Simulation summary

## substitutional Au on the W site in freestanding 2H-WSe₂ monolayer
HSE06 results
remark: a lower bound, as the guest's own compounds aren't counted; not checked against measurements
ΔE_f, neutral charge state, W-rich, Au supplied by fcc Au: 5.86 eV
ΔE_f, neutral charge state, Se-rich, Au supplied by fcc Au: 3.91 eV

## substitutional N on the S sublattice next to an adjacent V_S in the same S sublayer of unsupported monolayer 2H-WS₂
rev-vdW-DF2 results
remark: not checked against measurements
neutral-defect formation energy versus N₂(g) and α-S: 4.51 eV

## Cl on S's site beside a vacancy of S across the layer in free-standing monolayer 2H-MoS2
HSE06 results
remark: not checked against measurements
neutral-defect formation energy versus Cl₂(g) and α-S: 3.57 eV

## substitutional Pd on the Mo site in freestanding 2H-MoTe₂ monolayer
rev-vdW-DF2 results
remark: its spin or shape changed in this method; a lower bound, as the guest's own compounds aren't counted; not checked against measurements
ΔE_f, neutral charge state, Mo-rich, Pd supplied by fcc Pd: 2.14 eV
ΔE_f, neutral charge state, Te-rich, Pd supplied by fcc Pd: 1.60 eV

## an adatom of W on free-standing monolayer 2H-MoSe2
HSE06 results
remark: the same atoms are lower as another defect; not checked against measurements
neutral defect formation energy referenced to bcc W: 6.01 eV